DFT results

fluorinated (001) surface of monoclinic HfO2 with a bridging F coverage of 7.6 nm⁻², F atom (bonded to Hf of the surface) of reacted MoF6 (split into F5Mo (on Hf and O) and F (on Hf)), areal coverage of 0.95 per square nanometer | HSE06 ΔSCF on r2SCAN+rVV10 geometries (remark: not checked against measurements; one of several forms of this termination; the surface is metastable, as it has a lower form; other products may be lower) | F 1s core-electron binding energy shift (ΔCEBE) relative to F bound to Mo in an isolated MoF6 molecule -3.33 eV